AuInPd (space group F4̄3m)
functional: rSCAN
remark: doubtful: the cell and its end members may not have kept one structure
ΔE_mix vs. Fm3̄m AuIn₂ and Fm3̄m AuPd₂: -229.4 meV atom⁻¹

Au₄In₇Pd (space group P4̄3m)
functional: DFT-PBEsol
remark: doubtful: the cell and its end members may not have kept one structure
ΔE_mix vs. Fm3̄m AuIn₂ and Fm3̄m AuPd₂: -43.11 meV atom⁻¹